OFR2 gives TiS2Br2 [C2/m] a computed energy band gap of 1.05 eV.
AK13 predicts that rhombohedral ordered ZnS0.25Se0.5Te0.25 [R3m, no. 160] has a hole effective mass m_h* harmonically averaged over directions of 0.401 m0.
DFT-r2SCAN predicts that monoclinic ordered Mg0.25Cd0.75HfN2 [C2, no. 5] has an effective mass of electrons of 0.48 m0.
DFT-HSE06 predicts that rhombohedral KHgN3O6 [R3, no. 146] has a length of lattice vector a of 7.770 angstrom, a c-axis length of 9.439 angstrom, a crystallographic density D_x of 3.812 g/cc and an average nearest-neighbor distance ⟨d_NN⟩ of 1.511 angstrom.
DFT-r2SCAN gives trigonal ordered PbZnSe0.5Te1.5 [P3m1, no. 156] a cell volume per atom of 35.2 Å³ per atom.
DFT-HSE06 predicts that cubic Cs2KMoBr6 [Fm-3m, no. 225] has a crystallographic density D_x of 3.845 g/cc, an average nearest-neighbor distance ⟨d_NN⟩ of 2.949 angstrom, a length of lattice vector a of 11.50 angstrom and a Br-site bond distance averaged over the first neighbor shell of 2.598 angstrom.
DFT-r2SCAN gives hexagonal Ta6FeP2 [P-62m, no. 189] a K_0 of 234 GPa.
DFT-HSE06 gives Pd5AuSn3 [P63/mcm] a c33 of 212.5 GPa, a c44 of 30.55 GPa, a ν (Hill average) of 0.368, an aggregate compressional wave velocity V_P of 4.174 km/s, a transverse elastic wave velocity in the polycrystal of 1.906 km/s and an elastic Debye temperature θ_D of 248.5 K.
rigid-ion Morse (force field) predicts that cubic Mg6SnO8 [Fm-3m, no. 225] has a VRH shear modulus G of 76.97 GPa, a Hill-averaged Young's modulus of 193.5 GPa, a c11 of 213.1 GPa, a c12 of 92.70 GPa, a c44 of 90.74 GPa and a ν (Hill average) of 0.257.
DFT-PBEsol predicts that tetragonal FeIn2S4 [I-4, no. 82] (-0.5% (110) biaxial strain) has an average DOS within approximately ±0.2 eV of the Fermi level of 0.522 states/eV per atom, a degree of spin polarisation around E_F of -99.99 %, a highest spin moment of any atom of 3.170 μB, an elastic strain energy of 0.309 meV per atom and a mean in-plane stress (negative in compression) of -0.361 GPa.
r2SCAN+rVV10 gives tetragonal Pt8Cu [I4/mmm, no. 139] a formation energy of -0.06 eV atom⁻¹.
DFT-r2SCAN gives In2GaAlSb2As2 [Cm] (-1.6% uniaxial strain along [001]) an elastic strain energy of 1.864 meV per atom and an axial stress under uniaxial loading (tensile positive) of -1.273 GPa.